Formula & Space group & Theory & Result \\
\hline
Ti$_2$MoMn$_3$ & P4/mmm, tetragonal & DFT-r2SCAN & mean Bader charge on titanium atoms 1.19 e; mean Bader charge on molybdenum atoms 0.07 e; mean Bader charge on manganese atoms -0.82 e \\
C$_{15}$H$_{13}$NO$_5$ & P1, triclinic & r2SCAN+rVV10 & mean Bader charge on carbon atoms 0.18 e; mean Bader charge on hydrogen atoms 0.12 e; mean Bader charge on oxygen atoms -0.91 e; mean Bader charge on nitrogen atoms 0.37 e \\
Sr$_2$Pd$_4$AuGe$_3$ & P-4m2, tetragonal & DFT-r2SCAN & mean Bader charge on strontium atoms 1.44 e; mean Bader charge on palladium atoms -0.59 e; mean Bader charge on gold atoms -0.55 e; mean Bader charge on germanium atoms 0.02 e \\
TiNiAuZn & F-43m & DFT-r2SCAN & mean Bader charge on titanium atoms 1.50 e; mean Bader charge on nickel atoms -0.51 e; mean Bader charge on gold atoms -1.27 e; mean Bader charge on zinc atoms 0.27 e \\
Y$_2$AuS & Cmcm, orthorhombic & DFT-r2SCAN & mean Bader charge on yttrium atoms 1.76 e; mean Bader charge on gold atoms -1.83 e; mean Bader charge on sulfur atoms -1.69 e \\
C$_{18}$H$_{30}$N$_4$S$_2$ & P-1, triclinic & r2SCAN+rVV10 & mean Bader charge on carbon atoms 0.22 e; mean Bader charge on hydrogen atoms 0.03 e; mean Bader charge on nitrogen atoms -1.28 e; mean Bader charge on sulfur atoms 0.09 e \\
Pd$_2$Pt$_5$Zn$_2$ & C2/m, monoclinic & DFT-r2SCAN & mean Bader charge on palladium atoms 0.06 e; mean Bader charge on platinum atoms -0.31 e; mean Bader charge on zinc atoms 0.73 e \\
C13H13AgN2O2S & P-1 & r2SCAN+rVV10 & mean Bader charge on silver atoms 0.55 e; mean Bader charge on carbon atoms 0.08 e; mean Bader charge on oxygen atoms -1.40 e; mean Bader charge on nitrogen atoms -1.38 e; mean Bader charge on hydrogen atoms 0.06 e; mean Bader charge on sulfur atoms 3.17 e \\
RhPtAgIn & F-43m, cubic & DFT-r2SCAN & mean Bader charge on rhodium atoms -0.29 e; mean Bader charge on platinum atoms -0.67 e; mean Bader charge on silver atoms 0.11 e; mean Bader charge on indium atoms 0.86 e \\
Cs2LaPrSe4 & P2/m & r2SCAN+rVV10 & mean Bader charge on cesium atoms 0.77 e; mean Bader charge on lanthanum atoms 1.86 e; mean Bader charge on praseodymium atoms 1.90 e; mean Bader charge on selenium atoms -1.33 e \\
Sr$_8$Rh$_2$N & C2/m, monoclinic & r2SCAN+rVV10 & mean Bader charge on strontium atoms 0.86 e; mean Bader charge on rhodium atoms -2.44 e; mean Bader charge on nitrogen atoms -2.02 e \\
LaIr$_2$Al$_2$ & P4/nmm, tetragonal & DFT-r2SCAN & mean Bader charge on lanthanum atoms 1.63 e; mean Bader charge on iridium atoms -2.70 e; mean Bader charge on aluminum atoms 1.89 e \\